DFT results

When the In + In system (two neutral atoms in free space) (lowest electronic state found, head-on collision, vs. center-of-mass energy) is calculated with scalar-relativistic LDA (remark: not checked against measurements), the distance of closest approach at 1 eV is 2.067 Å, the distance of closest approach at 3 eV is 1.948 Å, the distance of closest approach at 10 eV is 1.738 Å, the distance of closest approach at 30 eV is 1.501 Å, the distance of closest approach at 100 eV is 1.230 Å and the distance of closest approach at 300 eV is 0.977 Å.